Calculated properties

* the gas-phase protolysis InCp + HCl → InCl + CpH: ωB97M-V//ωB97X-D3(BJ) Eckart κ(T) for the highest transition state at T = 100 °C 1.1, Eckart κ(T) for the highest transition state at T = 200 °C 1, Eckart κ(T) for the highest transition state at T = 300 °C 1, Eckart κ(T) for the highest transition state at T = 400 °C 1
* monoclinic HfO2 in P21/c, #14, Ba incorporated on the Hf sublattice neighboring a F interstitial, charge 0, spin 1/2, about C1 symmetry, nucleus: O with 3 Hf at 2.05 to 2.16 Å and 1 O at 2.33 Å, 2.33 Å from the atom with the most spin: r²SCAN on HSE06 geometries (remark: a lower, rearranged state exists; in a test radical the isotropic part was over 25% off the all-electron value) isotropic part of the ¹⁷O hyperfine tensor -40.4 MHz, anisotropic ¹⁷O hyperfine coupling constant b (A∥ = a + 2b) -32.9 MHz
* beryllium and silicon co-doped AlN, hexagonal BN-like polymorph with planarity enforced, 8.33% and 8.33% of cation sites respectively, fully relaxed Al40Be4Si4N48 supercell, one special quasi-random structure: DFT-LDA (remark: not checked against measurements) ΔE vs. wurtzite (B4) 204.5 meV per formula unit
* amorphous 1:4:1 indium-gallium-zinc oxide, Ga atom (bonded to 4 O; 3.71 Å from the defect) at an O vacancy holding two H (charge +2; as one H on metal and a hydroxyl; the missing O was bonded to 2 Ga and 1 Zn; nearest metals Ga at 1.9 Å, Ga at 2.2 Å, Zn at 2.6 Å, Ga at 3.0 Å and Ga at 3.6 Å): HSE06 on r²SCAN geometries (remark: such values missed their lab check; a learned potential made the glass; the sign means little, as η is near 1) NQCC C_Q for Ga-71 17.9 MHz
* amorphous In-Zn oxide (In:Zn = 2:1), Zn atom (bonded to 4 O; 3.66 Å from the defect) at an O vacancy holding two H (charge +2; as one H on metal and a hydroxyl; the missing O was bonded to 1 In and 2 Zn; nearest metals Zn at 1.7 Å, In at 2.1 Å, Zn at 2.5 Å, In at 3.4 Å and In at 3.5 Å): DFT (r2SCAN) (remark: not checked against measurements; a learned potential made the glass; without the cell's charged background, about 0.2 eV higher per unit of positive charge; with the core hole its sign may differ) initial-state Zn 1s core-level binding energy shift relative to the Zn average in the defect-free film -0.15 eV, defect-induced initial-state shift in the Zn 1s binding energy of the same atom 0.10 eV
* Ni2Si in Pnma, Li migration by the interstitial mechanism, axes b < a < c: RPBE on r²SCAN geometries (remark: not checked against measurements) diffusion barrier along [010] 0.57 eV, in-plane migration barrier, (100) plane 0.81 eV, migration barrier in all three dimensions 1.02 eV, highest saddle-point energy along the Li diffusion path relative to bulk Li 3.07 eV
* Re grain-boundary diffusion in the (11-22)[1-100] symmetric tilt GB of HCP Ru: DFT (r2SCAN) (remark: this method missed its lab check) segregation energy from the Ru lattice interior, most stable bulk site as reference (negative = stable segregation) -0.05 eV
* NTa in Fm-3m, #225, unsupported 0.44-nm-thick nanosheet with (100) faces, made, at 300 K, for charge transport in the [001] direction in a slab of 2 atomic planes: RPBE on rescaled r²SCAN geometries (remark: not checked against measurements) ballistic conductance per unit width at E − EF = -0.2 eV 8.01 G₀/nm, ballistic conductance per unit width at E − EF = -0.1 eV 8.37 G₀/nm, ballistic conductance per unit width at E − EF = +0.1 eV 9.11 G₀/nm, ballistic conductance per unit width at E − EF = +0.2 eV 9.25 G₀/nm
* NV in P-6m2, #187, vacancy-assisted Zn migration, N-site substitutional–vacancy pair, vacancy also on the N site: optB86b-vdW on r²SCAN geometries (remark: not checked against measurements; a structure wasn't relaxed in its final electronic state) solute–vacancy binding enthalpy at 0 K (positive when the pair is bound) 0.41 eV
* reaction Al(CH3CH(CH2)CH3)3(g) + Ru(CO)5(g) → RuAl(s) + 3 CH3C(CH2)CH3(g) + 5 CO(g) + 3/2 H2(g): CCSD(T) with measured sublimation enthalpies and rev-vdW-DF2's formation energy of the solid ΔHr at 298 K 2.47 eV
* elementary step CH3CHC* → CH2CHC* + H* on D0₂₃-type ZrAl3(110) with Al termination: harmonic transition-state theory on rev-vdW-DF2 (remark: this method missed its lab check on barriers) 200 °C forward rate constant, log10(k/s⁻¹) 1.7, 300 °C forward rate constant, log10(k/s⁻¹) 3.6, 400 °C forward rate constant, log10(k/s⁻¹) 5.0, log10 of the reverse rate constant in s⁻¹ at 300 °C, per site at unit coverages 4.0
* reactant complex of the gas-phase abstraction Al(CH3CH(CH3)O)(CH3)2 + H → Al(CH3C(CH3)O)(CH3)2 + H2, total electron spin 1/2: PBE0-D3(BJ)//ωB97X-D3(BJ) (remark: not checked against measurements) ΔH(298 K) relative to separated reactants -31.8 kJ mol⁻¹
* rutile TiO2 in P42/mnm, Cu on Ti's site, net spin 1 μB at charge -2 and 0 μB at charge -3: hybrid DFT (HSE06) (remark: depends on the cell's size) generalized coordinate change ΔQ, charge states -2/-3 2.50 amu^½ Å, largest atomic displacement between the -2 and -3 charge states 0.19 Å
* non-crystalline In-Zn oxide of metal composition In:Zn = 5:1, O atom (bonded to 2 In and 2 Zn at 1.89 to 2.45 Å), melt-quench model no. 6, without defects: r²SCAN with semicore states (remark: such values missed their lab check; a learned potential made the glass) C_Q(¹⁷O) 3.29 MHz
* non-crystalline In-Ga oxide of metal composition In:Ga = 1:1, O atom (bonded to 1 In and 2 Ga; 3.01 Å from the defect) at an O vacancy with one H 4.3 Å away (charge -1; as H on metal; the missing O was bonded to 1 In and 2 Ga; the metals nearest to the vacant site are Ga at 1.6 Å, Ga at 1.7 Å, In at 1.8 Å, Ga at 2.7 Å and Ga at 4.2 Å): DFT (r2SCAN) (remark: such values missed their lab check; a learned potential made the glass; metals trap two of the electrons, and in HSE06 such forms are almost never as stable as charge +1) C_Q(¹⁷O) 5.54 MHz, electric field gradient asymmetry parameter 0.25
* initially bare Si(111), with adatoms and rest atoms (2×2), then modified (added H: 15.6 per nm²), recoil ejection of SiH3 from the surface, T = 0 K, supercell area 1.54 nm², outward normal recoil of the whole SiH3 species, with its Si atom 0.73 Å deeper than the topmost atom and 1 Si–Si bond to the surface: DFT (r2SCAN) (remark: this method missed its lab check on differences between elements' cohesive energies) frozen-fragment dissociation energy for loss of neutral SiH3 2.99 eV